Compound	Symmetry	Case	Theory	Remark	Surface energy [J/m²]
Si2CGe	Pmn21	(100) surface, 6.9 Å film	PET-OMAD-S (machine-learned potential)	-	1.31
Rb4HCl3	P4/mmm, #123	(110) slab, d_slab = 9.7 Å	PBE+D3(BJ)	doubtful: it includes the strain energy of another functional's geometry	0.18
LuTiN2	P4/mmm, #123	(110) slab, d_slab = 4.5 Å	GGA-PBEsol	-	1.26
LuNi2B2C	I4/mmm	(100) surface, 8.7 Å film	r²SCAN	doubtful: it includes the strain energy of another functional's geometry	2.50